Simulation summary

Cd$_{3}$(SH)S$_{2}$Cl (P2$_{1}$/m) by r²SCAN+rVV10 => density 4.18 g cm⁻³, energy above the convex hull of competing phases 38 meV per atom, cohesive energy of the solid 2.86 eV per atom
Cd$_{2}$Zn$_{3}$I$_{8}$ (P2$_{1}$/m), v$_{\mathrm{Cd}}^{0}$, cadmium chemical potential at its upper limit by r²SCAN+rVV10 => E$_{f}$ 0.59 eV